Computed values

ωB97M-V//ωB97X-D3(BJ) predicts that the gas-phase dissociation Al(iBu)3⁻ → Al(iBu)2⁻ + iBu (remark: not checked against measurements; the ion is at best metastable) has an energy of dissociation at 0 K of 2.36 eV.
ωB97M-V//ωB97X-D3(BJ) gives the gas-phase reaction Si(GeH₃)Cl₃⁻ → Si(GeH₃)Cl₂⁻ + Cl (remark: not checked against measurements) an energy of dissociation at 0 K of 2.62 eV.
ωB97M-V//ωB97X-D3(BJ) predicts that the gas-phase dissociation WOCl4(SMe2)⁻ → WCl4(SMe2) + O⁻ (remark: not checked against measurements; far from the other functionals) has an energy of dissociation at 0 K of 7.53 eV.
ωB97M-V//ωB97X-D3(BJ) predicts that the gas-phase reaction SiFBr₂I⁻ → SiFBrI⁻ + Br (remark: not checked against measurements) has an energy of dissociation at 0 K of 2.00 eV.
ωB97M-V//ωB97X-D3(BJ) gives the gas-phase dissociation SiOBr⁻ → SiO + Br⁻ (remark: not checked against measurements) an energy of dissociation at 0 K of 1.14 eV.
ωB97M-V//ωB97X-D3(BJ) predicts that the gas-phase dissociation ZnEt(tBu)⁺ → Zn(tBu)⁺ + C2H5 (remark: not checked against measurements) has an energy of dissociation at 0 K of 1.69 eV.
ωB97M-V//ωB97X-D3(BJ) gives the gas-phase dissociation Ir(C5Me5)(CO)⁻ → Ir(CO)⁻ + C5Me5 (remark: not checked against measurements) an energy of dissociation at 0 K of 3.67 eV.
ωB97M-V//ωB97X-D3(BJ) predicts that the gas-phase reaction Ir(O)H⁻ → IrH⁻ + O (remark: not checked against measurements) has an energy of dissociation at 0 K of 5.42 eV.
ωB97M-V//ωB97X-D3(BJ) gives the reaction BCl(OH)⁺(g) → BCl⁺(g) + OH(g) (remark: not checked against measurements) an energy of dissociation at 0 K of 7.54 eV.
ωB97M-V//ωB97X-D3(BJ) gives the gas-phase dissociation AlH2(iBu)⁺ → AlH2⁺ + iBu (remark: not checked against measurements) an energy of dissociation at 0 K of 1.72 eV.
ωB97M-V//ωB97X-D3(BJ) predicts that the gas-phase dissociation HfCl4(py)⁻ → HfCl4⁻ + pyridine (py: pyridine) (remark: not checked against measurements) has an energy of dissociation at 0 K of 1.29 eV.
ωB97M-V//ωB97X-D3(BJ) predicts that the gas-phase reaction AlBr₂I⁻ → AlBr₂⁻ + I (remark: not checked against measurements) has an energy of dissociation at 0 K of 2.32 eV.
ωB97M-V//ωB97X-D3(BJ) predicts that the gas-phase dissociation SnF4(AsH3)⁻ (in loosely held pieces) → SnF3(AsH3)⁻ (as loosely held pieces) + F (remark: not checked against measurements) has an energy of dissociation at 0 K of 2.79 eV.
ωB97M-V//ωB97X-D3(BJ) gives the gas-phase dissociation SeF6⁺ (in loosely held pieces) → SeF5⁺ + F (remark: not checked against measurements) an energy of dissociation at 0 K of 0.17 eV.
ωB97M-V//ωB97X-D3(BJ) predicts that the gas-phase dissociation AlMe3(NMe3)⁺ → AlMe2(NMe3) + CH3⁺ (remark: not checked against measurements) has an energy of dissociation at 0 K of 5.75 eV.
ωB97M-V//ωB97X-D3(BJ) predicts that MoOClI⁺ → Cl⁺ + MoOI in the gas phase (remark: not checked against measurements) has an energy of dissociation at 0 K of 8.35 eV.